DFT results

PET-OMat-S (machine-learned potential) run on SrSb (Immm) (remark: without LO-TO splitting) finished: highest optical phonon frequency at Γ = 164 cm⁻¹
rVV10 run on α-SnO (P4/nmm), -3% uniaxial strain along [110], other dimensions held (remark: without LO-TO splitting) finished: highest optical phonon frequency at Γ = 480 cm⁻¹
HSE06+D3(BJ) run on Zn2Cl3Br (Pmm2, no. 25) (remark: without LO-TO splitting) finished: highest optical phonon frequency at Γ = 307 cm⁻¹
r2SCAN meta-GGA run on RbNaCdSnCl6 (R3, no. 146) (remark: without LO-TO splitting) finished: highest optical phonon frequency at Γ = 259 cm⁻¹